Computed values

harmonic transition-state theory on optB88-vdW//rev-vdW-DF2 gives the surface reaction MoO$_2$(NH$_2$)Br(ads) → MoO$_2$(NH)Br(ads) + H(ads) on the Mo/N-terminated (001) plane of β-Mo$_2$N (remark: the same calculation in rev-vdW-DF2 missed its lab check on barriers) a log10 of the forward rate constant in s⁻¹ at 200 °C of -1.4, a log10 of the forward rate constant in s⁻¹ at 300 °C of 1.2 and a log10 of the forward rate constant in s⁻¹ at 400 °C of 3.0.
harmonic transition-state theory on rev-vdW-DF2 predicts that the dissociation of adsorbed RuH$_2$(PF$_3$)$_3$ into adsorbed RuH$_2$(PF$_3$)$_2$ and adsorbed PF$_3$ on the Ru/Si-terminated (110) surface of CsCl-type RuSi (remark: this method missed its lab check on barriers) has a log10 of the forward rate constant in s⁻¹ at 200 °C of 5.3, a log10 of the forward rate constant in s⁻¹ at 300 °C of 6.5, a log10 of the forward rate constant in s⁻¹ at 400 °C of 7.3 and a log10 of the reverse rate constant in s⁻¹ at 300 °C, per site at unit coverages of 1.7.
harmonic transition-state theory on rev-vdW-DF2 gives the reaction Ti(N(CH3)2)3(Cp)* → Ti(CH3NCH2)(N(CH3)2)2(Cp)* + H* on Si-terminated TiSi(210) (axes b < c < a) (remark: this method missed its lab check on barriers) a log10 of the forward rate constant in s⁻¹ at 200 °C of 5.1, a log10 of the forward rate constant in s⁻¹ at 300 °C of 6.4, a log10 of the forward rate constant in s⁻¹ at 400 °C of 7.3, a log10 of the reverse rate constant in s⁻¹ at 300 °C, per site at unit coverages of 8.8 and a common logarithm of the reaction probability per molecule striking the surface from the gas at 300 °C of -3.1.
harmonic transition-state theory on r2SCAN+rVV10//rev-vdW-DF2 predicts that the reaction cyclo[C(CH)CHCHCHCH]* + O* → cyclo[C(C)CHCHCHCH]* + OH* on Rh(211) (remark: the same calculation in rev-vdW-DF2 missed its lab check on barriers; the slab's lower magnetic state isn't used) has a log10 of the site-normalized forward rate constant in s⁻¹ at unit coverages, 200 °C of 5.3, a log10 of the site-normalized forward rate constant in s⁻¹ at unit coverages, 300 °C of 6.6, a log10 of the site-normalized forward rate constant in s⁻¹ at unit coverages, 400 °C of 7.6 and a log10 of the reverse rate constant in s⁻¹ at 300 °C, per site at unit coverages of 1.5.
harmonic transition-state theory on rev-vdW-DF2 predicts that the reaction Al(dmap)(CH3)* → Al(dmap)* + CH3* on Al/Ni-terminated NiAl(110) (dmap: 1-dimethylamino-2-propoxide) (remark: this method missed its lab check on barriers) has a log10 of the forward rate constant in s⁻¹ at 200 °C of 1.2, a log10 of the forward rate constant in s⁻¹ at 300 °C of 3.3, a log10 of the forward rate constant in s⁻¹ at 400 °C of 4.8 and a log10 of the reverse rate constant in s⁻¹ at 300 °C, per site at unit coverages of 9.7.
harmonic transition-state theory on RPBE//rev-vdW-DF2 gives the reaction Ir(CH2CHCHCH2)(Cp)* + O* → Ir(CH2CHCHCH2)* + cyclo[CH(O)CHCHCHCH]* on Ir(111) (remark: the path may rise further; only an estimate, as no saddle converged) a log10 of the site-normalized forward rate constant in s⁻¹ at unit coverages, 200 °C of -1.7, a log10 of the site-normalized forward rate constant in s⁻¹ at unit coverages, 300 °C of 0.8, a log10 of the site-normalized forward rate constant in s⁻¹ at unit coverages, 400 °C of 2.6 and a log10 of the reverse rate constant in s⁻¹ at 300 °C, per site at unit coverages of -14.4.
harmonic transition-state theory on rev-vdW-DF2 predicts that the reaction MoCp(CO)2(NO)* → MoCp(CO)2* + NO* on Mo(110) precovered with 4.6 H per nm² (1.75 nm² cell) (remark: this method missed its lab check on clean surfaces' barriers; only an estimate, as no saddle converged; may be too fast, as any rise to the separated fragments isn't counted) has a log10 of the forward rate constant in s⁻¹ at 200 °C of 6.1, a log10 of the forward rate constant in s⁻¹ at 300 °C of 7.4, a log10 of the forward rate constant in s⁻¹ at 400 °C of 8.2 and a log₁₀ of the reaction probability per gas-surface collision at 300 °C, without blocking by the layer of 0.0.
harmonic transition-state theory on optB88-vdW//rev-vdW-DF2 gives the reaction CoCp(CO)2* → Co(cyclo[CCHCHCHCH])(CO)2* + H* on Co(0001) (remark: the same calculation in rev-vdW-DF2 missed its lab check on barriers; a lower path, on which other bonds change too, may exist) a log10 of the forward rate constant in s⁻¹ at 200 °C of 4.8, a log10 of the forward rate constant in s⁻¹ at 300 °C of 6.3, a log10 of the forward rate constant in s⁻¹ at 400 °C of 7.4, a log10 of the reverse rate constant in s⁻¹ at 300 °C, per site at unit coverages of 4.8 and a common logarithm of the reaction probability per molecule striking the surface from the gas at 300 °C of 0.0.
harmonic transition-state theory on RPBE//rev-vdW-DF2 predicts that the reaction SiH2Cl2* → SiHCl2* + H* on Si-terminated CoSi2(111) precovered with 6.3 CH2CHCH2 per nm² (1.12 nm² cell) (remark: the surface itself rearranges; the search may have missed a lower arrangement of the layer; the barrier may be too low, as DFT didn't follow the whole path; a lower path may have been missed; the reactant is unbound in this method, so this means little) has a log10 of the forward rate constant in s⁻¹ at 200 °C of -16.4, a log10 of the forward rate constant in s⁻¹ at 300 °C of -11.5 and a log10 of the forward rate constant in s⁻¹ at 400 °C of -8.0.
harmonic transition-state theory on r2SCAN+rVV10//rev-vdW-DF2 predicts that the reaction CH3CH(CH3)CH2CH(CH3)CH3* → CH3CH(CH3)CH2C(CH3)CH3* + H* on Ru(0001) (remark: the same calculation in rev-vdW-DF2 missed its lab check on barriers) has a log10 of the forward rate constant in s⁻¹ at 200 °C of 5.6, a log10 of the forward rate constant in s⁻¹ at 300 °C of 6.8, a log10 of the forward rate constant in s⁻¹ at 400 °C of 7.6, a log10 of the reverse rate constant in s⁻¹ at 300 °C, per site at unit coverages of 5.7 and a common logarithm of the reaction probability per molecule striking the surface from the gas at 300 °C of -1.0.
harmonic transition-state theory on optB88-vdW//rev-vdW-DF2 predicts that CH$_2$CCC(a) → CH$_2$C(a) + C2(a), NiSi(111), Ni/Si termination (remark: the same calculation in rev-vdW-DF2 missed its lab check on barriers; the surface itself rearranges; the barrier may be far too high, as the path may not begin at the reactant's lowest pose) has a log10 of the forward rate constant in s⁻¹ at 200 °C of -6.1, a log10 of the forward rate constant in s⁻¹ at 300 °C of -2.6, a log10 of the forward rate constant in s⁻¹ at 400 °C of 0.0 and a log10 of the reverse rate constant in s⁻¹ at 300 °C, per site at unit coverages of 1.4.
harmonic transition-state theory on r2SCAN+rVV10//rev-vdW-DF2 gives the splitting of surface-bound SiCl$_2$I$_2$ into surface-bound SiCl$_2$I and one iodine adatom on the molybdenum/silicon-terminated (110) face of tetragonal MoSi$_2$ (remark: the same calculation in rev-vdW-DF2 missed its lab check on barriers; the barrier may be too low, as DFT didn't follow the whole path) a log10 of the forward rate constant in s⁻¹ at 200 °C of 9.5, a log10 of the forward rate constant in s⁻¹ at 300 °C of 10.0, a log10 of the forward rate constant in s⁻¹ at 400 °C of 10.4, a log10 of the reverse rate constant in s⁻¹ at 300 °C, per site at unit coverages of 4.3 and a common logarithm of the reaction probability per molecule striking the surface from the gas at 300 °C of 0.0.
harmonic transition-state theory on rev-vdW-DF2 gives RuCl(CO)$_3$(a) → RuCl(CO)$_2$(a) + CO(a) at the Al-terminated RuAl(100) surface (remark: this method missed its lab check on barriers; the saddle has no imaginary mode on a rigid slab) a log10 of the forward rate constant in s⁻¹ at 200 °C of 7.2, a log10 of the forward rate constant in s⁻¹ at 300 °C of 8.2, a log10 of the forward rate constant in s⁻¹ at 400 °C of 8.9 and a log10 of the reverse rate constant in s⁻¹ at 300 °C, per site at unit coverages of 6.4.
harmonic transition-state theory on optB88-vdW//rev-vdW-DF2 gives the elementary step Ni(CH$_2$CHCH$_2$)* + * → Ni(CH$_2$CCH$_2$)* + H* on NiSi$_2$(111) with Si termination (remark: the same calculation in rev-vdW-DF2 missed its lab check on barriers; the barrier may be too low, as DFT didn't follow the whole path) a log10 of the forward rate constant in s⁻¹ at 200 °C of -3.1, a log10 of the forward rate constant in s⁻¹ at 300 °C of -0.1, a log10 of the forward rate constant in s⁻¹ at 400 °C of 2.0 and a log10 of the reverse rate constant in s⁻¹ at 300 °C, per site at unit coverages of 5.8.
harmonic transition-state theory on rev-vdW-DF2 gives CNC(a) → CN(a) + C(a) on the nickel (111) surface (remark: this method missed its lab check on barriers) a log10 of the forward rate constant in s⁻¹ at 200 °C of 6.9, a log10 of the forward rate constant in s⁻¹ at 300 °C of 8.1, a log10 of the forward rate constant in s⁻¹ at 400 °C of 8.9 and a log10 of the reverse rate constant in s⁻¹ at 300 °C, per site at unit coverages of 4.2.
harmonic transition-state theory on r2SCAN+rVV10//rev-vdW-DF2 gives the surface reaction CH$_3$N_ads → CH$_2$N_ads + H_ads on TiN(100), N/Ti termination (remark: the same calculation in rev-vdW-DF2 missed its lab check on barriers) a log10 of the forward rate constant in s⁻¹ at 200 °C of 2.7, a log10 of the forward rate constant in s⁻¹ at 300 °C of 4.4, a log10 of the forward rate constant in s⁻¹ at 400 °C of 5.6 and a log10 of the reverse rate constant in s⁻¹ at 300 °C, per site at unit coverages of 9.6.
harmonic transition-state theory on rev-vdW-DF2 predicts that the reaction AlH(CH3)2F* → AlH(CH3)2* + F* on Al/Ir-terminated IrAl(110) (remark: this method missed its lab check on barriers; a bond is so stretched that an adsorbate may be little more than its pieces) has a log10 of the forward rate constant in s⁻¹ at 200 °C of 2.0, a log10 of the forward rate constant in s⁻¹ at 300 °C of 4.1, a log10 of the forward rate constant in s⁻¹ at 400 °C of 5.6 and a log10 of the reverse rate constant in s⁻¹ at 300 °C, per site at unit coverages of 10.2.
harmonic transition-state theory on RPBE//rev-vdW-DF2 predicts that the reaction Ta(HN(CH3)2)(N(CH3)2)N* → Ta(N(CH3)2)N* + HN(CH3)2* on N-terminated ε-TaN(10-11) has a log10 of the forward rate constant in s⁻¹ at 200 °C of 6.7, a log10 of the forward rate constant in s⁻¹ at 300 °C of 8.1, a log10 of the forward rate constant in s⁻¹ at 400 °C of 9.0 and a log10 of the reverse rate constant in s⁻¹ at 300 °C, per site at unit coverages of 2.2.
harmonic transition-state theory on optB88-vdW//rev-vdW-DF2 gives the dissociation of SiH$_2$I$_2$* into SiHI$_2$* and H* on the Si-terminated HfSi(210) surface (lattice parameters b < c < a) (remark: the same calculation in rev-vdW-DF2 missed its lab check on barriers; it probably has a faster way to split) a log10 of the forward rate constant in s⁻¹ at 200 °C of 11.3, a log10 of the forward rate constant in s⁻¹ at 300 °C of 11.6, a log10 of the forward rate constant in s⁻¹ at 400 °C of 11.9 and a common logarithm of the reaction probability per molecule striking the surface from the gas at 300 °C of 0.0.
harmonic transition-state theory on rev-vdW-DF2 gives the dissociation of adsorbed CHCHCHCHCHCHCHCH into adsorbed CHCHCHCHCHCHCCH and H on Cu(111) (remark: this method missed its lab check on barriers) a log10 of the forward rate constant in s⁻¹ at 200 °C of -1.1, a log10 of the forward rate constant in s⁻¹ at 300 °C of 1.4, a log10 of the forward rate constant in s⁻¹ at 400 °C of 3.2 and a log10 of the reverse rate constant in s⁻¹ at 300 °C, per site at unit coverages of 4.7.
harmonic transition-state theory on optB88-vdW//rev-vdW-DF2 predicts that Ti(C$_2$H$_4$)Br$_3$(a) → TiBr$_3$(a) + C$_2$H$_4$(a) at the Al-terminated Al$_3$Ti(110) surface (remark: the same calculation in rev-vdW-DF2 missed its lab check on barriers) has a log10 of the forward rate constant in s⁻¹ at 200 °C of 8.1, a log10 of the forward rate constant in s⁻¹ at 300 °C of 9.1 and a log10 of the forward rate constant in s⁻¹ at 400 °C of 9.7.
harmonic transition-state theory on r2SCAN+rVV10//rev-vdW-DF2 predicts that SiH$_3$I(ads) → SiH$_2$I(ads) + H(ads) on Si-terminated tetragonal WSi$_2$(112) (remark: the same calculation in rev-vdW-DF2 missed its lab check on barriers; DFT didn't follow the whole path) has a log10 of the forward rate constant in s⁻¹ at 200 °C of 9.2, a log10 of the forward rate constant in s⁻¹ at 300 °C of 9.7, a log10 of the forward rate constant in s⁻¹ at 400 °C of 10.1, a log10 of the reverse rate constant in s⁻¹ at 300 °C, per site at unit coverages of -1.2 and a common logarithm of the reaction probability per molecule striking the surface from the gas at 300 °C of -1.6.
harmonic transition-state theory on optB88-vdW//rev-vdW-DF2 predicts that the reaction SiH2OCH(CH3)2* → SiHOCH(CH3)2* + H* on Si-terminated C49-TiSi2(021) (axes a < c < b) (remark: the same calculation in rev-vdW-DF2 missed its lab check on barriers) has a log10 of the forward rate constant in s⁻¹ at 200 °C of 7.9, a log10 of the forward rate constant in s⁻¹ at 300 °C of 8.7 and a log10 of the forward rate constant in s⁻¹ at 400 °C of 9.4.
harmonic transition-state theory on optB88-vdW//rev-vdW-DF2 gives the reaction AlH(Cp)* → AlH* + (Cp)* on Al-terminated θ-CuAl2(001) (remark: the same calculation in rev-vdW-DF2 missed its lab check on barriers) a log10 of the forward rate constant in s⁻¹ at 200 °C of 9.4, a log10 of the forward rate constant in s⁻¹ at 300 °C of 9.9, a log10 of the forward rate constant in s⁻¹ at 400 °C of 10.3 and a log10 of the reverse rate constant in s⁻¹ at 300 °C, per site at unit coverages of 8.6.
harmonic transition-state theory on rev-vdW-DF2 predicts that CH$_3$OH* → CH$_3$* + OH* on Si-terminated IrSi(011) (b < a < c) (remark: this method missed its lab check on barriers) has a log10 of the forward rate constant in s⁻¹ at 200 °C of 2.5, a log10 of the forward rate constant in s⁻¹ at 300 °C of 4.4, a log10 of the forward rate constant in s⁻¹ at 400 °C of 5.8, a log10 of the reverse rate constant in s⁻¹ at 300 °C, per site at unit coverages of -11.4 and a common logarithm of the reaction probability per molecule striking the surface from the gas at 300 °C of -3.9.
harmonic transition-state theory on r2SCAN+rVV10//rev-vdW-DF2 predicts that the reaction C2H6* → 2 CH3* on Al/Rh-terminated RhAl(110) (remark: the same calculation in rev-vdW-DF2 missed its lab check on barriers) has a log10 of the forward rate constant in s⁻¹ at 200 °C of -13.4, a log10 of the forward rate constant in s⁻¹ at 300 °C of -9.1, a log10 of the forward rate constant in s⁻¹ at 400 °C of -6.0, a log10 of the reverse rate constant in s⁻¹ at 300 °C, per site at unit coverages of -5.4 and a common logarithm of the reaction probability per molecule striking the surface from the gas at 300 °C of -20.7.
harmonic transition-state theory on optB88-vdW//rev-vdW-DF2 predicts that CCHCHCHCHC* dissociation to 2 CHCHC* on the Si termination of Mo$_3$Si(110) (remark: the same calculation in rev-vdW-DF2 missed its lab check on barriers) has a log10 of the forward rate constant in s⁻¹ at 200 °C of 2.2, a log10 of the forward rate constant in s⁻¹ at 300 °C of 4.1, a log10 of the forward rate constant in s⁻¹ at 400 °C of 5.5 and a log10 of the reverse rate constant in s⁻¹ at 300 °C, per site at unit coverages of -2.2.